TlAgCdSe2 (P3m1, #156) / r2SCAN+rVV10 (remark: without LO-TO splitting) / highest zone-center phonon frequency 156 cm-1
SbOBr (Pmn21, #31) / r2SCAN+rVV10 / formation energy -1.11 eV/atom
La2RuIn (P4/mmm, #123) / GGA-PBE / volume 27.0 Å³/atom
AlVO4 (F-43m, #216) / PBE0 / calculated least direct gap 6.08 eV / density 1.90 g/cm³